First-principles data

Calculations on InP (F-43m) with Ca replacing 3.12% of the In atoms (6.1×10²⁰ cm⁻³) (periodic array of neutral dopants, at the undoped r2SCAN+rVV10 lattice, no spin-orbit coupling) with LAK on r2SCAN geometries (remark: the same calculation in HSE06 missed its lab check) yield a BM shift (undoped host, RBA, same hole density p) of 0.315 eV, an optical effective mass of the undoped host at the same hole concentration in the rigid-band approximation of 0.551 m₀ and an unscreened plasma energy of the undoped host in the rigid-band approximation at the same hole concentration of 1.24 eV.